Simulation summary

1. RuO₄ on H-precovered Ru(101̄5) (14.8 H/nm²), 1.35 nm² cell: rev-vdW-DF2 (remark: the layer rearranges into a higher form than its reference, and a lower one may exist; the layer has a lower arrangement that the search missed) shortest adsorbate-surface Ru-Ru bond length 2.49 Å, nearest surface Ru distance from adsorbate O 1.98 Å, maximum Ru-O bond length within the adsorbate 2.08 Å